At the PBEsol level, monoclinic AgSi₂Bi₂As (Cc, monoclinic) shows an electronic DOS in a window of about ±0.4 eV centered on the Fermi energy of 0.254 states/eV per atom and a formation energy referenced to the Cc phases of AgSi₂As₃ and AgSi₂Bi₃ of 33.26 meV/atom.
According to r2SCAN, Co_Ni (next to 2 In, 6 Ni and 3 Sb) in hexagonal Ni₆In₂SnSb (P6̄m2, hexagonal) (1 of 24 replaced) has an electronic DOS in a window of about ±0.4 eV centered on the Fermi energy of 0.612 states/eV per atom.
At the r2SCAN+SOC level, N_C (site 3 of 3) in monoclinic Zr₂Ta₃C₅ (C2/m, monoclinic) (1 of 15 replaced) shows an electronic DOS in a window of about ±0.4 eV centered on the Fermi energy of 0.237 states/eV per atom.
According to r2SCAN, a neutral Ca vacancy in CaMnIn5 (P4/mmm) (28-atom cell) has an electronic DOS in a window of about ±0.4 eV centered on the Fermi energy of 0.439 states/eV per atom, a total magnetic moment per cell of 0.000 μ_B and a maximum atom-resolved spin moment of 4.016 μ_B.
At the vdW-DF-C09 level, Mg_Mo in cubic Mo₃Al₂C (P4₁32, cubic) (1 of 12 replaced) shows an electronic DOS in a window of about ±0.4 eV centered on the Fermi energy of 0.552 states/eV per atom.
At the rMS-RPBEl level, tetragonal Mg₅LaY₂ (I4/mmm, tetragonal) shows an electronic DOS in a window of about ±0.4 eV centered on the Fermi energy of 0.752 states/eV per atom.
According to r2SCAN, orthorhombic Cu₂HgSnS₂Te₂ (Fmm2, orthorhombic) has an electronic DOS in a window of about ±0.4 eV centered on the Fermi energy of 0.156 states/eV per atom.
According to HSE06, monoclinic Sc₅AsTe₅ (C2/m, monoclinic) has an electronic DOS in a window of about ±0.4 eV centered on the Fermi energy of 0.309 states/eV per atom.
According to vdW-DF3-opt2, neutral Sc_Pd in rhombohedral Sc₄PdNi₂Ag (R3̄m, rhombohedral) (32-site supercell) has an electronic DOS in a window of about ±0.4 eV centered on the Fermi energy of 0.865 states/eV per atom.
According to PBEsol, monoclinic Co₃AgCu₃ (Cm, monoclinic) has an electronic DOS in a window of about ±0.4 eV centered on the Fermi energy of 0.704 states/eV per atom, a spin polarization near the Fermi level of -52.63 % and a maximum atom-resolved spin moment of 1.710 μ_B.
At the SCAN level, neutral Biᵢ in rhombohedral InBi₂Te₄ (R3̄m, rhombohedral) (28-site supercell) shows an electronic DOS in a window of about ±0.4 eV centered on the Fermi energy of 0.259 states/eV per atom.
At the HSE06 level, 1T-zirconium ditelluride shows an electronic DOS in a window of about ±0.4 eV centered on the Fermi energy of 0.168 states/eV per atom.